Computed values

rhombohedral hafnium carbide (Hf2C) [R-3m, #166]
functional: DFT-PBEsol
elastic constant C13: 78.32 GPa
elastic constant C33: 253.5 GPa
elastic constant C44: 49.31 GPa
Poisson's ratio (Hill average): 0.279
longitudinal speed of sound in a polycrystal: 4.412 km/s
transverse speed of sound in a polycrystal: 2.444 km/s

tetragonal barium cobalt nickel phosphide (BaCoNiP2) [I-4m2, #119]
functional: DFT-PBEsol
elastic constant C13: 67.59 GPa
elastic constant C33: 124.2 GPa
elastic constant C44: 51.66 GPa
largest spin moment on one atom: 0.310 μB
Poisson's ratio (Hill average): 0.295
longitudinal speed of sound in a polycrystal: 4.843 km/s

tetragonal rubidium silver bromide (Rb3AgBr2) [I4/mmm, #139]
functional: DFT-PBEsol
elastic constant C13: 3.35 GPa
elastic constant C33: 27.55 GPa
elastic constant C44: 3.15 GPa
Poisson's ratio (Hill average): 0.292
longitudinal speed of sound in a polycrystal: 2.328 km/s
transverse speed of sound in a polycrystal: 1.262 km/s

rhombohedral BaPd2Sn intermetallic [R-3m, #166]
functional: AM05
elastic constant C13: 25.22 GPa
elastic constant C33: 78.31 GPa
elastic constant C44: 14.00 GPa
Poisson's ratio (Hill average): 0.316
longitudinal speed of sound in a polycrystal: 3.454 km/s
transverse speed of sound in a polycrystal: 1.792 km/s